Simulation summary

r2SCAN+rVV10 run on non-crystalline HfO2 with 6.7 surface OH groups per square nanometer, reaction O-H* + HfCl4 → O-HfCl3* + HCl at a full inhibitor layer of butyl(dimethylamino)dimethylsilane (bound by SiMe2(nBu)(NMe2) + H* → SiC6H15* + C2H7N; 2.5 per nm²), 1.19 nm² cell (remark: not checked against measurements; one patch of a glass that a learned potential made; other bonds change too) finished: ΔE_rxn (separated reactants → adsorbed products) = 0.31 eV